DFT results

α-cristobalite SiO2(101) surface with 4.9 single silanols/nm², etch step (*O)Si(CH3)3 + HF(g) → *OH + SiF(CH3)3(g) (HF breaking the last Si-O back bond), cell area 1.63 nm² by RPBE//r2SCAN+rVV10 (remark: not checked against measurements) => adsorption energy ΔE_ads of the unreacted species (more negative = more strongly bound) -0.28 eV, overall reaction energy (isolated reactants to isolated products) -0.52 eV, ΔE (separated reactants → adsorbed products) -0.46 eV, E_des of the gaseous product -0.06 eV
Si(100)-(2×1), with one H on each dimer atom, reaction Si-H* + CoCp2 → Si-Co(C5H5)* + CpH (ligand exchange on a hydrogen-ended surface), 1.18 nm² cell by RPBE//r2SCAN+rVV10 (remark: not checked against measurements) => E_ads of the unreacted molecule (negative = bound) 0.27 eV, ΔE_rxn from the separated reactants to the separated products, at the most favourable site found 0.82 eV, ΔE_rxn from the separated reactants to the adsorbed products, prior to desorption 1.39 eV